* SiH(SiH3)2-SiH3 + HO2⁻ reaction in water (Si–Si bond oxidation, silicon cluster model), 4 additional explicit water molecules, 1 M etchant, stepwise oxidation, alternative to the lowest pathway found: PBE0-D3(BJ)/SMD//B3LYP-D4 (remark: this method missed its lab check) Gibbs free energy barrier at 25 °C (largest rise from the reactants or any preceding minimum) 52.1 kJ mol⁻¹
* Si–Si bond of the Si cluster SiH(OH)2–SiH3 oxidized by aqueous H2O2 in the presence of F⁻, extra explicit H2O: 3, etchant: 1 M and preassociated, oxidation: multistep: ωB97M-V/SMD//B3LYP-D4 (remark: this method missed its lab check) Gibbs free energy barrier at 25 °C (largest rise from the reactants or any preceding minimum) 63.0 kJ mol⁻¹, decadic logarithm of the Eyring–Polanyi rate per bond in s⁻¹ at 25 °C with the pre-formed etchant complex at 1 mol dm⁻³ 1.8
* the aqueous cleavage of the Si-C bond of Si(OH)-CH2 at a corner of the cage Si4(CH2)6, whose other corners bear H (a cluster model of SiC) by water, 3 further explicit waters, in pure water, a second alternative to the lowest path found, direct path with no adduct: LC-ωPBE-D3(BJ)/SMD//B3LYP-D4 (remark: this method missed its lab check) Gibbs free energy barrier at 25 °C (largest rise from the reactants or any preceding minimum) 208.9 kJ mol⁻¹
* water-induced Si–Ge bond scission in aqueous Si(GeH3)(OH)2-GeH3 (a molecular model of SiGe), 1 further explicit water, in pure water, direct path with no adduct: PBE0-D3(BJ)/SMD//B3LYP-D4 (remark: this method missed its lab check; ωB97M-V's barriers for Ge and SiGe are far above those from measured etch rates) Gibbs free energy barrier at 25 °C (largest rise from the reactants or any preceding minimum) 89.1 kJ mol⁻¹, log₁₀(k_TST/s⁻¹) per bond (pure H₂O, 25 °C) -2.8
* Si–N bond rupture upon H3PO4 attack on the silicon nitride model compound Si(NH2)3-NH2 in aqueous media, etchant at 1 mol/L, no additional explicit waters, associative path other than the lowest found: ωB97M-V/C-PCM//B3LYP-D4 (remark: this method missed its lab check; ωB97M-V's Si-N barriers are far below those from measured etch rates) Gibbs free energy barrier at 25 °C (largest rise from the reactants or any preceding minimum) 26.2 kJ mol⁻¹
* the aqueous cleavage of the Si-Si bond of SiHF-Si on an edge of a ten-atom cage cut from silicon and capped with H, as on a (100) face (a cluster model of silicon) by F⁻ with NH4⁺, 3 further explicit waters, etchant at 1 mol/L, its parts already together, an alternative to the lowest path found, associative path: LC-ωPBE-D3(BJ)/SMD//B3LYP-D4 (remark: this method missed its lab check; rough, as a constrained structure stands in for a saddle) Gibbs free energy barrier at 25 °C (largest rise from the reactants or any preceding minimum) 81.5 kJ mol⁻¹
* cleavage of the Si–Ge bond by aqueous NH2O⁻ in the SiH(OH)2-GeH3 cluster model of SiGe, explicit solvation by 3 further H2O, 1 mol dm⁻³ etchant, by an associative mechanism: r²SCAN-D4/SMD//B3LYP-D4 (remark: this method missed its lab check; ωB97M-V's barriers for Ge and SiGe are far above those from measured etch rates) Gibbs free energy barrier at 25 °C (largest rise from the reactants or any preceding minimum) 40.9 kJ mol⁻¹, log10 of the pseudo-first-order Eyring rate constant per bond in s⁻¹ at 25 °C and 1 mol/L etchant 5.6
* the aqueous cleavage of the Si-N bond of Si(NHSiH3)2(NH2)-NHSiH3 (a cluster model of silicon nitride) by water (helped by NH3), 3 further explicit waters, etchant at 1 mol/L, associative path: LC-ωPBE-D3(BJ)/SMD//B3LYP-D4 (remark: this method missed its lab check; ωB97M-V's Si-N barriers are far below those from measured etch rates) Gibbs free energy barrier at 25 °C (largest rise from the reactants or any preceding minimum) 63.6 kJ mol⁻¹, log10 of the pseudo-first-order Eyring rate constant per bond in s⁻¹ at 25 °C and 1 mol/L etchant 1.6